- Al3Zr in I4/mmm, jump of one host Al atom into a neighboring Al vacancy, 2.83 Å jump with fractional vector -0.5, -0.5, 0, from the 4c Al site to an equivalent one, D023 structure: LAK + a wind-force scattering model (remark: the same calculation in r2SCAN missed its lab check; the calculated sign isn't robust; its sign is often wrong in transition metals) electron-wind coefficient K = Z*_wind ρ for current along the jump (negative for a push along the electron flow) -10 μΩ·cm
- amorphous In-Zn oxide (In:Zn = 1:3), O atom (bonded to 1 In and 3 Zn; 2.78 Å from the defect) at interstitial H (charge +1; as a hydroxyl; nearest metals Zn at 2.4 Å, Zn at 2.5 Å, Zn at 2.5 Å, Zn at 2.5 Å and In at 2.6 Å): r²SCAN (remark: such values missed their lab check; a learned potential made the glass) NQCC C_Q for ¹⁷O 4.73 MHz, asymmetry parameter of the nuclear quadrupole interaction 0.54